Computed values

- orthorhombic Au3In2Sb in Cmcm: r2SCAN+SOC (remark: doubtful: it includes the strain energy of another functional's geometry) E_f -0.2 eV per atom
- tetragonal ZnSiSb2 in I-42d: LDA (remark: doubtful: it includes the strain energy of another functional's geometry) E_f 0.1 eV per atom
- triclinic PtSi4P4 in P1: HSE E_f -0.3 eV per atom
- hexagonal Ca3ZnAl3Ge2 in P-62m: BEEF-vdW (remark: doubtful: it includes the strain energy of another functional's geometry) E_f -0.4 eV per atom
- tetragonal Hf5Zr2C7 in I4/mmm: HSE E_f -1.0 eV per atom
- orthorhombic LaYCoIn in Cmc21: vdW-DF2 (remark: doubtful: it includes the strain energy of another functional's geometry) E_f -0.3 eV per atom
- tetragonal LiBaBi in P4/nmm: GGA-PBEsol E_f -0.9 eV per atom
- tetragonal Sc4Ru3Fe in I4/mmm: MACE-MPA-0 (machine-learned potential) E_f -0.4 eV per atom
- rhombohedral Y2ScAlO6 in R-3: r²SCAN E_f -3.7 eV per atom
- cubic Cs2UI6 in Fm-3m: PET-OMat-S (machine-learned potential) E_f -1.4 eV per atom
- TaWReS6 in Cm, sheet, 1 layer: vdW-DF2 E_f -0.8 eV per atom
- V4Au2CN in P-3m1: GGA-PBEsol E_f -0.6 eV per atom
- tetragonal SnSi3O8 in P-4m2: HSE E_f -2.5 eV per atom
- r-TiAl2: MACE-MPA-0 (machine-learned potential) E_f -0.4 eV per atom
- Sc4SbTe3S in Cm: HSE E_f -1.5 eV per atom
- tetragonal NdCoAsO in P4/nmm: r²SCAN E_f -1.9 eV per atom